{"compound": "TiZrCu2", "space_group": "P4mm", "method": "r²SCAN", "ΔEf [eV per atom]": -0.12}
{"compound": "Al₆Pt₄RhRu", "space_group": "I4/mmm", "method": "BEEF-vdW", "DOS near EF (about ±0.4 eV) [states/eV per atom]": 0.289}
{"compound": "InMgY₂", "space_group": "Fm3̄m", "method": "r²SCAN-L", "ΔEf [eV per atom]": -0.38}
{"compound": "MoN₃V₂", "space_group": "R32", "method": "r²SCAN", "DOS near EF (about ±0.4 eV) [states/eV per atom]": 0.400, "G_Hill [GPa]": 255.7, "Young's modulus E in the Hill approximation [GPa]": 621.0, "maximum zone-centre phonon frequency ω_max of the modelled cell [cm⁻¹]": 644.4, "formation energy referenced to the P6̄m2 phases of MoN and VN [meV/atom]": -41.51, "VRH Poisson's ratio": 0.214}
{"compound": "Se₂Te₅Zn₇", "space_group": "C2/m", "method": "GGA-PBEsol", "DOS near EF (about ±0.4 eV) [states/eV per atom]": 0.225}
{"compound": "In3AlPAs3", "space_group": "R3m", "system": "+3% uniaxial strain along [1-100]", "method": "WC", "calculated band gap [eV]": 0.00}
{"compound": "Li₃O₄Rh", "space_group": "Cmmm", "method": "vdW-DF2", "remark": "not the ground state", "volume [A^3/atom]": 9.7}
{"compound": "B2 PdAl", "space_group": "Pm-3m", "system": "+2.4% biaxial strain in the (001) plane, other dimensions held", "method": "r²SCAN", "lowest ω_opt(Γ) (< 0 if imaginary) [cm⁻¹]": 207.2}
{"compound": "C₄GeMoW₂", "space_group": "P3m1", "method": "RPA@r²SCAN", "ΔEf [eV per atom]": 0.58}
{"compound": "C₂SiTi", "space_group": "R3m", "method": "SCAN+rVV10", "average electron effective mass [m₀]": 0.82}
{"compound": "IrRbS₂", "space_group": "R3̄m", "method": "PET-MAD-S 1.6 (machine-learned potential)", "lowest ω_opt(Γ) (< 0 if imaginary) [cm⁻¹]": 77.47}
{"compound": "AgLiTi₄", "space_group": "P4/mmm", "method": "GGA-PBEsol", "DOS near EF (about ±0.2 eV) [states/eV per atom]": 0.810, "G_Hill [GPa]": 30.06, "Young's modulus E in the Hill approximation [GPa]": 77.95, "elastic stiffness constant C11 [GPa]": 163.9, "elastic stiffness constant C12 [GPa]": 4.88, "elastic stiffness constant C13 [GPa]": 42.38}
{"compound": "GaLaSi₂", "space_group": "P3̄m1", "method": "PET-MAD-S 1.6 (machine-learned potential)", "elastic stiffness constant C11 [GPa]": 110.8, "elastic stiffness constant C12 [GPa]": 41.72, "elastic stiffness constant C13 [GPa]": 51.81, "elastic stiffness constant C33 [GPa]": 109.5, "elastic stiffness constant C44 [GPa]": -44.59}
{"compound": "AgMgO₄V", "space_group": "I4̄", "method": "mBJ", "calculated smallest valence-to-conduction band gap at the same k-point [eV]": 2.587}
{"compound": "HfN₂OTi", "space_group": "I4mm", "method": "MACE-MPA-0 (machine-learned potential)", "K0 [GPa]": 130}
{"compound": "Ag₂CdSeSiTe₃", "space_group": "Cm", "method": "PBEsol+D3", "ΔEf [eV per atom]": -0.07}